Simulation summary

crystal; symmetry; method; remark; energy of mixing from OsRuAl4 and FeOsAl4 in the Pmc21 structure [meV/atom]
Al8RuOs2Fe; Pm, no. 6; r2SCAN+rVV10; doubtful: it includes the strain energy of another functional's geometry; -7.969